DFT results

* antiperovskite Mn3NiN (Pm-3m): r²SCAN L* 76, color coordinate a* 0.00, b* 1, chroma C* 1